Simulation summary

gas-phase reaction BH<sub>2</sub>Br + H<sub>2</sub> → BH<sub>3</sub> + HBr / ωB97X-D3(BJ) / B-H distance (new bond in the first product): 1.20 Å / B-H Mayer bond order (new bond in the first product): 0.98 / Hirshfeld charge on the B in the first product: 0.18 e / H-Br distance (new bond in the second product): 1.42 Å / H-Br Mayer bond order (new bond in the second product): 0.99